{"formula": "zinc-blende GaAs", "sg": "F-43m", "case": "Si on As's site next to Te on As's site, charge 0, atom: Te with 4 Ga at 2.66 to 2.71 Å, part of the defect", "xc": "r2SCAN ΔSCF", "remark": "such values missed their lab check, which had only other elements; one k-point can split like atoms by about 0.3 eV", "ΔE_B(Te 3d) relative to Te_As (q = +1) [eV]": -0.28, "initial-state contribution to the Te 3d core-level shift relative to substitutional Te on the As site in charge state +1 [eV]": -0.27, "final-state relaxation contribution to the Te 3d BE shift (reference: Te on the As sublattice at charge +1) [eV]": -0.01}
{"formula": "cubic CdTe", "case": "Sn atom occupying a Cd lattice site (Sn_Cd), charge +2, atom: Te with 1 Sn at 2.81 Å and 3 Cd at 2.96 Å, 2.8 Å from the defect", "xc": "HSE06 ΔSCF on r2SCAN geometries", "remark": "such values missed their lab check, which had only other elements", "binding-energy shift of the Te 3d photoemission peak from its position in the defect-free material [eV]": 1.11}